Calculated properties

AgMnF3 (space group Pnma)
functional: a study of an altermagnet's splitting in HSE06 (with r²SCAN+rVV10's k-mesh correction)
remark: from a coarse k-mesh
mean altermagnetic splitting in HSE06: 0.003 eV

RbVMoCl6 (space group P3m1)
functional: r²SCAN+U
density: 2.65 g/cm³

NaBiMn2O6 (space group R-3)
functional: r²SCAN
largest atomic moment: 2.38 μB
magnetisation: 0.00 T
lead of parallel spins over the best other order: -32 meV per magnetic atom

CsTaN2 (space group Pnma)
functional: GGA-PBE
density: 6.48 g/cm³
energy above competing phases: -210 meV/atom
cohesive energy: 5.77 eV/atom

LuYF6 (space group P-6)
functional: r²SCAN
energy of formation: -4.42 eV/atom

ordered Cd0.5Zn0.5S (space group I-42d)
functional: DD-RSH-CAM with spin-orbit coupling
calculated band gap: 3.20 eV

ordered Rb0.5K1.5PtTe2 (space group Pmm2)
functional: an optimally tuned hybrid (PBE-based)
tuned share of exact exchange at short range: 34.2 %
spread of the Wannier function that it's tuned on: 3.13 Å²

LiMgBN2 (space group I-4m2)
functional: r²SCAN
net moment: 0.00 μB/atom

CuMoCl4 (space group P-1)
functional: r²SCAN+rVV10
energy of formation: -1.00 eV/atom

Li2MnSe2 (space group Fdd2)
functional: HSE
calculated band gap: 3.61 eV

Na2AuBi (space group Cmcm)
functional: r²SCAN+rVV10
density: 7.25 g/cm³
energy above competing phases: -18 meV/atom
cohesive energy: 2.56 eV/atom

Lu2CuPS2 (space group R3m)
functional: r²SCAN
shear modulus: 47 GPa
Young's modulus: 119 GPa